Simulation summary

Task: estimate the mBJ result for Cu3TeS3Cl (R3m) (+4.5% shear strain between [1-100] and [11-20]) (remark: doubtful).
Answer: m_h* (harmonic average over directions) 1.102 m₀

Q: What does MACE-MPA-0 (machine-learned potential) give for Hf2ZrNbO8 (Pmm2) (+1.2% biaxial strain in the (010) plane)?
A: The cell volume per atom is 11.4 A^3/atom.